Computed values

vdW-DF-C09 predicts that IrSn2 (Fm-3m) has an elastic constant C44 of 30.01 GPa, a Poisson's ratio (Hill average) of 0.378, a longitudinal speed of sound in a polycrystal of 4.032 km/s, a transverse speed of sound in a polycrystal of 1.783 km/s and an elastic Debye temperature of 214.6 K.
HSE06+D3(BJ) gives ordered Zr0.25Ti0.75Te2 (#166) an elastic constant C44 of 12.63 GPa and a Poisson's ratio (Hill average) of 0.258.
HSE06 predicts that ZnMgGe (#194) has an elastic constant C44 of 9.74 GPa, a Poisson's ratio (Hill average) of 0.361, a longitudinal speed of sound in a polycrystal of 4.039 km/s, a transverse speed of sound in a polycrystal of 1.882 km/s and an elastic Debye temperature of 237.0 K.
SevenNet-0 (machine-learned potential) gives GaIrV3Te8 (#160) an elastic constant C44 of 13.63 GPa, a Poisson's ratio (Hill average) of 0.365, a longitudinal speed of sound in a polycrystal of 2.856 km/s, a transverse speed of sound in a polycrystal of 1.315 km/s and an elastic Debye temperature of 151.4 K.
PET-OMAD-S (machine-learned potential) gives Cu5Zn4Pb (P4/mmm) an elastic constant C44 of 0.95 GPa and a Poisson's ratio (Hill average) of 0.451.
PET-MAD-S 1.6 (machine-learned potential) predicts that InSc4N5 (I4/m) has an elastic constant C44 of 156.0 GPa, a Poisson's ratio (Hill average) of 0.199, a longitudinal speed of sound in a polycrystal of 8.467 km/s, a transverse speed of sound in a polycrystal of 5.188 km/s and an elastic Debye temperature of 753.8 K.
SevenNet-l3i5 (machine-learned potential) predicts that GeRhF6 (R-3) has an elastic constant C44 of 51.35 GPa, a Poisson's ratio (Hill average) of 0.251, a longitudinal speed of sound in a polycrystal of 4.438 km/s, a transverse speed of sound in a polycrystal of 2.559 km/s and an elastic Debye temperature of 362.8 K.
PET-OMat-S (machine-learned potential) gives PbPtU (#189) an elastic constant C44 of 34.65 GPa, a Poisson's ratio (Hill average) of 0.388, a longitudinal speed of sound in a polycrystal of 2.901 km/s, a transverse speed of sound in a polycrystal of 1.240 km/s and an elastic Debye temperature of 145.9 K.